amorphous indium gallium zinc oxide with an atomic ratio of In:Ga:Zn = 5:1:6, O atom (bonded to 1 In and 2 Ga; 3.71 Å from the defect) at interstitial H (charge +1; as a hydroxyl; nearest metals Zn at 2.4 Å, Zn at 2.4 Å, In at 2.6 Å, Ga at 2.7 Å and In at 2.9 Å) | HSE06 on r2SCAN geometries (remark: such values missed their lab check; a learned potential made the glass) | ¹⁷O quadrupole coupling C_Q (eQV_zz/h): 4.62 MHz